Computed values

Crystal	Space group	Case	Method	WF [eV]
V₅O₆(101̄) surface	C2/m	-	r²SCAN	2.51
Mn₃Si (trimanganese silicide)	Pm3̄m	(221) surface	r²SCAN	4.14
Fe₂Al₂Ge(110) surface	I4/mmm	-	r²SCAN	4.21
Co8NiGe	Cmmm	(111) surface	r²SCAN	4.38
SrFe5P3	Cmcm	(010) surface	r²SCAN	3.32
FeRhAl₂(101) surface	P4/mmm	-	r²SCAN	4.15
Mn2ZnGa	I4/mmm	(213) surface	r²SCAN	4.22
CaPd4Si2	P42/mnm	(100) surface	r²SCAN	3.15
YFeCuGe₂(101̄) surface	P2₁/m	-	PBEsol	3.44
BiInO₂(101̄1) surface	P6₃/mmc	-	r2SCAN+rVV10	4.54
ZrMn₄Si₂(201) surface	P4₂/mnm	-	r²SCAN	4.19
MnCo₃Ga₄(103) surface	P4/mmm	-	r²SCAN	4.49
TiVTe₂(112̄0) surface	P6₃/mmc	-	r2SCAN+rVV10	4.31
MgPtTe(110) surface	F4̄3m	-	r2SCAN+rVV10	4.01
Mn₂NiZn(110) surface	Fm3̄m	-	r²SCAN	4.45
VMn2C	Pnma	(301) surface	r²SCAN	4.11
TiCr₃Al₂(123̄2) surface	P3̄m1	-	r²SCAN	4.23
LaCo4Ru	Cmmm	(131) surface	r²SCAN	3.64
ScMo2Re2C4	P-3m1	(01-14) surface	r²SCAN	4.06
Tc₂Al(105) surface	I4/mmm	-	r²SCAN	4.38
TiNb₃B₈(101̄1) surface	P6/mmm	-	r²SCAN	4.15
GaSbPo₂(101̄4) surface	R3̄m	-	r2SCAN+D4	4.09
TiCo₂Be(110) surface	Fm3̄m	NSP calculation	r²SCAN	4.52
Co₆AlGe(001) surface	P4/mmm	-	r²SCAN	4.34
Zn2Co3ReAsS7	P-43m	(100) surface, no spin	r²SCAN	5.00
LaMn₂Si₂(105) surface	I4/mmm	-	r²SCAN	3.46
CuMnS4	P21/c	(001) surface	r²SCAN	5.06
YRhSb(210) surface	Pnma	-	r²SCAN	4.01
Cr2Se3	P-31c	(11-20) surface	r²SCAN	5.60
PdPt9	P4/m	(100) surface	r²SCAN	5.26
Ba₂Fe₃IrAs₄(010) surface	C222	-	r²SCAN	1.37
Hf₂Mn₃Al(101̄7) surface	R3̄m	-	r²SCAN	3.91